Computed values

According to r2SCAN, GaAs (F-43m) with 6.25% of the As atoms replaced by Si (1.4×10²¹ cm⁻³) (periodic doping, neutral charge state, lattice vectors held at pristine r2SCAN values, -43m symmetry at the dopant) (remark: not checked against measurements) has a mean nearest-neighbour distance of silicon of 2.387 Å, a displacement of the Si atom from its ideal lattice site of 0.00 Å and an average distance from the original host atom to its nearest neighbors before substitution of 2.454 Å.
At the r2SCAN level, InP (F-43m) with Si replacing 3.12% of the In atoms (6.1×10²⁰ cm⁻³) (ordered array of neutral impurities with -43m local symmetry, at the pure host's r2SCAN+rVV10 lattice parameters) (remark: not checked against measurements) shows a mean nearest-neighbour distance of silicon of 2.310 Å, a displacement of the Si atom from its ideal lattice site of 0.00 Å and an average distance from the original host atom to its nearest neighbors before substitution of 2.549 Å.
At the r2SCAN level, InGaZnO4 (R3m) with Si on 25% of the Zn sites (3.1×10²¹ cm⁻³) (crystal with Ga and Zn in separate layers, periodic array of neutral dopants, at the undoped r2SCAN lattice, site symmetry 3m) (remark: not checked against measurements) shows a mean nearest-neighbour distance of silicon of 1.657 Å, a shortest distance from Si to an atom in its first coordination shell of 1.657 Å, a longest Si nearest-neighbor bond length of 1.659 Å, a displacement of the Si atom from its ideal lattice site of 0.08 Å and an average distance from the original host atom to its nearest neighbors before substitution of 1.987 Å.
According to r2SCAN, InAs (F-43m) with 6.25% of the As atoms replaced by Si (1.1×10²¹ cm⁻³) (ordered array of neutral impurities with -43m local symmetry, at the pure host's r2SCAN+rVV10 lattice parameters) (remark: not checked against measurements) has a mean nearest-neighbour distance of silicon of 2.562 Å, a displacement of the Si atom from its ideal lattice site of 0.00 Å and an average distance from the original host atom to its nearest neighbors before substitution of 2.634 Å.
According to r2SCAN, InP (F-43m) with Si replacing 3.12% of the P atoms (6.1×10²⁰ cm⁻³) (ordered array of neutral impurities with -43m local symmetry, at the pure host's r2SCAN+rVV10 lattice parameters) (remark: not checked against measurements) has a mean nearest-neighbour distance of silicon of 2.538 Å, a displacement of the Si atom from its ideal lattice site of 0.00 Å and an average distance from the original host atom to its nearest neighbors before substitution of 2.549 Å.
According to r2SCAN, InP (F-43m) with Si replacing 3.7% of the In atoms (7.3×10²⁰ cm⁻³) (ordered array of neutral impurities with -43m local symmetry, at the pure host's r2SCAN+rVV10 lattice parameters) (remark: not checked against measurements) has a mean nearest-neighbour distance of silicon of 2.319 Å, a displacement of the Si atom from its ideal lattice site of 0.00 Å and an average distance from the original host atom to its nearest neighbors before substitution of 2.549 Å.
According to r2SCAN, the P6₃mc phase of GaN with 2.08% of its nitrogen atoms replaced by silicon (9.2×10²⁰ cm⁻³) (periodic doping, neutral charge state, lattice vectors held at pristine r2SCAN values, 3m symmetry at the dopant) (remark: not checked against measurements) has a mean nearest-neighbour distance of silicon of 2.230 Å, a shortest distance from Si to an atom in its first coordination shell of 2.211 Å, a longest Si nearest-neighbor bond length of 2.236 Å, a displacement of the Si atom from its ideal lattice site of 0.04 Å, a net magnetic moment per dopant of 1 μ_B and an average distance from the original host atom to its nearest neighbors before substitution of 1.948 Å.
At the r2SCAN level, rhombohedral (R3m) InGaZnO₄ in which 6.25% of the Zn is replaced by Si ([Si] = 7.7×10²⁰ cm⁻³) (crystal with Ga and Zn in separate layers, periodic array of neutral dopants, at the undoped r2SCAN lattice, site symmetry m) (remark: not checked against measurements) shows a mean nearest-neighbour distance of silicon of 1.664 Å, a shortest distance from Si to an atom in its first coordination shell of 1.663 Å, a longest Si nearest-neighbor bond length of 1.667 Å, a displacement of the Si atom from its ideal lattice site of 0.13 Å, an average distance from the original host atom to its nearest neighbors before substitution of 1.987 Å and a mean stress-free linear lattice strain of 0.133 %.
According to r2SCAN, InP (F-43m) with 6.25% of the In atoms replaced by Si (1.2×10²¹ cm⁻³) (ordered array of neutral impurities with -43m local symmetry, at the pure host's r2SCAN+rVV10 lattice parameters) (remark: not checked against measurements) has a mean nearest-neighbour distance of silicon of 2.311 Å, a displacement of the Si atom from its ideal lattice site of 0.00 Å and an average distance from the original host atom to its nearest neighbors before substitution of 2.549 Å.